Computed values

crystal; symmetry; system; theory; volume [Å³/atom]
HfTi₂NbSi₄; Pmmm; -1.2% isotropic strain within the (001) plane; DFT (r2SCAN); 15.4